Computed values

Within RPBE, TiGaGe (space group Cmcm) (remark: −0.06 eV on another face) is found to have an adsorption energy of atomic hydrogen at the GGA-RPBE level of 0.384 eV.